{"compound": "InGaZnO₄ (amorphous, low density, 5.53 g/cm³)", "system": "O atom (neighbours Ga at 1.85 Å (which has 4 O), In at 2.08 Å (5 O), In at 2.09 Å (5 O)), pristine, quenched model 3, 1 eV broadening, energies calibrated against the measured ZnO peak", "method": "LAK with a full core hole on r²SCAN geometries", "remark": "not checked against measurements; a learned potential made the glass", "peak cross-section of the O K-edge absorption (1st of 3 peaks) [Mb]": 0.86, "peak cross-section of the O K-edge absorption (2nd of 3 peaks) [Mb]": 0.69, "peak cross-section of the O K-edge absorption (3rd of 3 peaks) [Mb]": 0.52}